First-principles data

When Ni4Co2AuIn3 intermetallic (Pm) ((001) in-plane biaxial strain of +0.75%) is calculated with HSE06 hybrid DFT, the N(E) within ~0.2 eV of EF is 0.350 states/eV per atom, the spin polarisation of the electronic states near the Fermi level is -16.77 % and the maximum local spin moment is 2.216 μB.
When TaWHf2C4 (C2/m) is calculated with r2SCAN meta-GGA, the N(E) within ~0.2 eV of EF is 0.304 states/eV per atom.
We ran r2SCAN meta-GGA on Mn3Ga4 intermetallic (Immm) and found that its N(E) within ~0.2 eV of EF is 0.370 states/eV per atom, its spin polarisation of the electronic states near the Fermi level is -14.42 % and its maximum local spin moment is 3.561 μB.
We ran DFT (PBEsol) on lanthanum osmium iridium silicide (La2OsIrSi4) (Amm2) and found that its N(E) within ~0.2 eV of EF is 0.449 states/eV per atom.